Simulation summary

Within r2SCAN+rVV10//rev-vdW-DF2, NH2NH on CO/Ir(111) at a precoverage of 7.8 CO/nm² (lateral cell area: 1.03 nm²) (remark: the same calculation in rev-vdW-DF2 missed its lab check on clean surfaces; the layer rearranges into a higher form than its reference, and a lower one may exist) is found to have a formation energy (against NH3(g) and H2(g)) of 0.67 eV and a change in adsorption energy from the clean surface (positive if weaker) of 0.40 eV.

Within HSE, molecular N2 at an interstitial site in a-In2O3 (at a site beside a void where it rests at charge 0 as an N2 molecule, with N bonded to no metal, and N bonded to In at 2.53 Å, In at 2.64 Å, Fermi level at the conduction band minimum, against N2 gas) (remark: a learned potential made the glass; not checked against measurements; without dispersion; one site in one model; includes a lasting rearrangement of the glass) is found to have a formation energy (charge 0) of 1.56 eV.

Ni(PF3) adsorbed on Ni-terminated δ-Ni2Si(100) (axes b < a < c) precovered with 15.3 Si per nm² (1.05 nm² cell) was studied in optB88-vdW//rev-vdW-DF2 (remark: the same calculation in rev-vdW-DF2 missed its lab check on clean surfaces), where its formation energy (against Ni(s), HF(g), PH3(g) and H2(g)) equals -3.13 eV and its change in adsorption energy from the clean surface (positive if weaker) equals 0.01 eV.

SiHI2 adsorbed on Si-terminated CoSi2(111) precovered with 9.0 Cl per nm² (1.12 nm² cell) was studied in r2SCAN+rVV10//rev-vdW-DF2 (remark: the same calculation in rev-vdW-DF2 missed its lab check on clean surfaces; may include a further rebuilding of the surface), where its formation energy (against HI(g), SiH4(g) and H2(g)) equals -0.75 eV.

adsorbed SiH3 on the silicon-terminated (210) surface of HfSi (indexed with b < c < a) was studied in optB88-vdW//rev-vdW-DF2 (remark: the same calculation in rev-vdW-DF2 missed its lab check), where its formation energy (against SiH4(g) and H2(g)) equals -0.89 eV.

Ga replacing Hf near the interface of an amorphous HfO2 layer on amorphous InGaZn4O7 (1.0 Å into the amorphous HfO2 from interface 1, at a site bonded to 7 O, Fermi level at the VBM of amorphous InGaZn4O7, against α-Ga and hcp Hf) was studied in HSE (remark: one site in one model; includes a wider rearrangement of the stack; not converged with the cell's size; a hybrid's energy for a metal is a doubtful reference; not checked against measurements), where its formation energy (charge +1) equals 5.40 eV.

Within HISS, Al on Si's site near the interface of SiO2 on the polar faces of 4H-SiC (5.9 Å into the 4H-SiC from interface 1, the Si face, (0001), of 4H-SiC against SiO2, at a site bonded to 4 C, Fermi level at the VBM of 4H-SiC, against fcc Al and Si) (remark: one site in one model; a hybrid's energy for a metal is a doubtful reference; not checked against measurements) is found to have a formation energy (charge 0) of 2.07 eV and a formation energy (charge -1) of 2.84 eV.

Within RPBE//rev-vdW-DF2, atomic Ni adsorbed on Si-terminated NiSi2(111) precovered with 15.6 Si per nm² (lateral cell area: 1.15 nm²) (remark: the same calculation in rev-vdW-DF2 missed its lab check on clean surfaces) is found to have a formation energy (against Ni(s)) of -0.20 eV and a change in adsorption energy from the clean surface (positive if weaker) of 0.20 eV.

F on O's site in amorphous InGaZnO4 of low density (5.24 g/cm³) (at an O site originally bonded to Ga at 1.87 Å, In at 2.11 Å, In at 2.15 Å, Fermi level at the conduction band minimum, against ½F2 and ½O2) was studied in r²SCAN (remark: a learned potential made the glass; not checked against measurements; one site in one model; it settled at another place or with other bonds), where its formation energy (charge +1) equals -0.87 eV.

Within HISS, interstitial oxygen near the interface between amorphous HfO2 and the underlying amorphous InGa3Zn2O8 (0.3 Å into the amorphous InGa3Zn2O8 from interface 1, bonded to 1 O + 2 Zn at charge +1, bonded to 2 Hf + 2 Zn at charge -2, Fermi level at the VBM of amorphous InGa3Zn2O8, against O2 molecules) (remark: one site in one model; not checked against measurements) is found to have a formation energy (charge 0) of 0.81 eV.

oxygen vacancy (V_O) in amorphous indium zinc oxide with In:Zn = 1:1 (mean of 7 O sites, each with 2 In + 2 Zn nearest neighbours, E_F = CBM, against ½O2) was studied in HSE (remark: a learned potential made the glass; not checked against measurements), where its formation energy (charge +2) equals 2.40 eV.

Within rev-vdW-DF2, CH3O adsorbed on Ru(0001) precovered with 1.3 cod per nm² (1.59 nm² cell, cod: 1,5-cyclooctadiene) (remark: this method missed its lab check on clean surfaces) is found to have a formation energy (against CH4(g), H2O(g) and H2(g)) of 0.47 eV.

a single H trapped at an O vacancy in amorphous In–Sn–O with an In:Sn cation ratio of 1:1 (site average, E_F at the conduction-band edge, referenced to ½O2 and ½H2) was studied in r²SCAN (remark: a learned potential made the glass; not checked against measurements; some of its traps are shallow in r2SCAN, and may ionise in a larger cell; at some sites another trap is over 1 eV lower), where its formation energy (charge -1) equals 4.85 eV.

SiH3 adsorbed on the Si-terminated (10-12) face of NbSi2 after preadsorption of 7.8 CH3 species per nm² (lateral cell area: 1.53 nm²) was studied in optB88-vdW//rev-vdW-DF2 (remark: the same calculation in rev-vdW-DF2 missed its lab check on clean surfaces; the surface itself rearranges; the layer rearranges into a higher form than its reference, and a lower one may exist; may include a further rebuilding of the surface), where its formation energy (against SiH4(g) and H2(g)) equals -0.23 eV and its change in adsorption energy from the clean surface (positive if weaker) equals 0.62 eV.

Within RPBE//rev-vdW-DF2, atomic Co adsorbed on Al/Co-terminated CoAl(110) precovered with 4.4 AlCl per nm² (0.91 nm² cell) (remark: the same calculation in rev-vdW-DF2 missed its lab check on clean surfaces) is found to have a formation energy (against Co(s)) of 0.67 eV.

Within RPBE//rev-vdW-DF2, Rh(CH2CHCHCH2)Cp adsorbed on Rh(111) precovered with 10.2 O per nm² (lateral cell area: 1.57 nm²) (remark: the same calculation in rev-vdW-DF2 missed its lab check on clean surfaces) is found to have a formation energy (against Rh(CH2CHCHCH2)Cp(g)) of 1.36 eV and a change in adsorption energy from the clean surface (positive if weaker) of 1.94 eV.

Within r2SCAN+rVV10//rev-vdW-DF2, CH3N* on Pt(111) (remark: the same calculation in rev-vdW-DF2 missed its lab check) is found to have a formation energy (against CH4(g), NH3(g) and H2(g)) of 0.73 eV.

Within HSE, interstitial hydrogen near the interface between amorphous HfO2 and the underlying amorphous Al2O3 (d = 2.7 Å from interface 1 into a-HfO2, bonding: 1 O (q = +1), 2 Hf (q = -1), E_F = VBM of a-HfO2, reference: molecular H2) (remark: one site in one model; not checked against measurements) is found to have a formation energy (charge -1) of 4.07 eV.

V_Ga near the interface of pseudomorphic Al0.5Ga0.5N on GaN(0001) (GaN side of interface 1, 6.2 Å in, Ga-face GaN(0001) in contact with Al0.5Ga0.5N, bonded to 4 N, E_F at VBM of GaN, against α-Ga) was studied in HSE (remark: one site in one model; a hybrid's energy for a metal is a doubtful reference; not checked against measurements), where its formation energy (charge 0) equals 7.84 eV, its formation energy (charge -1) equals 9.22 eV, its formation energy (charge -2) equals 11.04 eV and its formation energy (charge -3) equals 13.27 eV.

a near-interface oxygen vacancy in the Al2O3/As-terminated GaAs(001) stack (4.0 Å into the amorphous Al2O3 from interface 1, the upper As-terminated (001) face of GaAs against Al2O3, at a site bonded to 3 Al, Fermi level at the VBM of GaAs, against O2 molecules) was studied in HSE (remark: one site in one model; not converged with the cell's size; not checked against measurements), where its formation energy (charge +1) equals 5.31 eV and its formation energy (charge 0) equals 4.96 eV.

CH3O(ads) on O-precovered Mo(110) with an O areal density of 6.2 × 10^14 cm⁻² (lateral cell area: 1.12 nm²) was studied in r2SCAN+rVV10//rev-vdW-DF2 (remark: the same calculation in rev-vdW-DF2 missed its lab check on clean surfaces), where its formation energy (against CH4(g), H2O(g) and H2(g)) equals -0.52 eV and its change in adsorption energy from the clean surface (positive if weaker) equals 0.05 eV.

Within RPBE//rev-vdW-DF2, CH2NH2 adsorbate on D0₂₃-type ZrAl3(110), Al termination (remark: the same calculation in rev-vdW-DF2 missed its lab check) is found to have a formation energy (against CH4(g), NH3(g) and H2(g)) of 0.70 eV.

V_N near the Si3N4/GaN(1-100) interface (1.3 Å deep in amorphous Si3N4 from interface 2, site coordinated to 3 Si, E_F = 0 measured from the GaN VBM, molecular N2 reference) was studied in HISS (remark: one site in one model; not converged with the cell's size; not checked against measurements), where its formation energy (charge +1) equals -0.83 eV and its formation energy (charge -1) equals 7.82 eV.

a Ga-site vacancy close to the interface of SiO2 on the polar GaN faces (1.2 Å into the GaN from interface 2, the N face, (000-1), of GaN against SiO2, at a site bonded to 4 N, Fermi level at the VBM of GaN, against α-Ga) was studied in HISS (remark: one site in one model; the defect moves or rebonds away from this site; a hybrid's energy for a metal is a doubtful reference; not checked against measurements), where its formation energy (charge -1) equals 8.59 eV and its formation energy (charge -2) equals 10.75 eV.

a Ge vacancy near the interface of pseudomorphic Ge on Si(001) (on the Ge side, 5.1 Å from interface 1, site with 4 Ge nearest neighbors, Fermi level at the Ge valence band maximum, Ge reservoir) was studied in HISS (remark: one site in one model; not checked against measurements), where its formation energy (charge 0) equals 2.48 eV, its formation energy (charge -1) equals 2.70 eV and its formation energy (charge -2) equals 3.20 eV.

interstitial oxygen near the interface between amorphous HfO2 and the underlying amorphous SiO2 (d = 6.0 Å from interface 1 into a-HfO2, bonding: 2 O (q = +2), 3 Hf (q = -2), E_F = VBM of a-HfO2, reference: molecular O2) was studied in r²SCAN (remark: one site in one model; not checked against measurements), where its formation energy (charge +2) equals -0.34 eV, its formation energy (charge +1) equals 0.11 eV and its formation energy (charge 0) equals 0.76 eV.

the Ru(C6H6) adsorbate on the Al/Ru-terminated RuAl(110) facet was studied in optB88-vdW//rev-vdW-DF2 (remark: the same calculation in rev-vdW-DF2 missed its lab check), where its formation energy (against Ru(s), CH4(g) and H2(g)) equals 5.71 eV.

the hydrogen interstitial (H_i) in the vicinity of the Si(001)–SiO2 interface (structural model 2) (1.2 Å into the Si from interface 1, bonded to 2 Si at charge +1, bonded to 1 O at charge -1, Fermi level at the VBM of Si, against H2 molecules) was studied in r²SCAN (remark: one site in one model; not checked against measurements), where its formation energy (charge +1) equals 0.46 eV and its formation energy (charge 0) equals 0.75 eV.

A neutral silicon vacancy (VSi) in rhodium silicide RhSi (space group Pnma) was studied in r²SCAN (remark: not checked against measurements), where its formation energy (against bulk Si) equals 3.07 eV.

Within HSE, an In vacancy near the interface of Al2O3 on an In-terminated InP(001) surface (0.2 Å into the InP from interface 1, the upper cation-terminated (001) face of InP against Al2O3, at a site bonded to 3 O + 2 P, Fermi level at the VBM of InP, against tetragonal In) (remark: one site in one model; includes a wider rearrangement of the stack; a hybrid's energy for a metal is a doubtful reference; not checked against measurements) is found to have a formation energy (charge +3) of -0.21 eV and a formation energy (charge 0) of 4.73 eV.

SiHI2 adsorbed on Si-terminated PtSi(011) (axes b < a < c) precovered with 4.4 PF3 per nm² (1.58 nm² cell) was studied in r2SCAN+rVV10//rev-vdW-DF2 (remark: the same calculation in rev-vdW-DF2 missed its lab check on clean surfaces; the layer rearranges into a lower form than its reference; an adsorbed state may be short-lived; the search may have missed a lower arrangement of the layer), where its formation energy (against HI(g), SiH4(g) and H2(g)) equals -2.36 eV and its change in adsorption energy from the clean surface (positive if weaker) equals 0.50 eV.

Within optB88-vdW//rev-vdW-DF2, Al(iPr-amd)Cl adsorbed on Al-terminated Ni2Al3(10-11) (iPr-amd: N,N'-diisopropylacetamidinate) (remark: the same calculation in rev-vdW-DF2 missed its lab check) is found to have a formation energy (against Al(s), CH4(g), NH3(g), HCl(g) and H2(g)) of 2.03 eV.